DFT results

| Formula | Symmetry | System | Method | Atomic volume [Å^3/atom] |
|---|---|---|---|---|
| IrCo2NiSi8 | R3m | - | GGA-PBE | 13.6 |
| F12LiNi5 | Cmmm | - | PBE+U | 11.1 |
| CsSrBr3 (cesium strontium bromide) | Pnma | uniaxial strain ∥ [010]: -2.25% | PET-OMAD-S (machine-learned potential) | 39.1 |
| HgNi2Si | P4/mmm | at p = 16 GPa | GGA-PBE | 12.4 |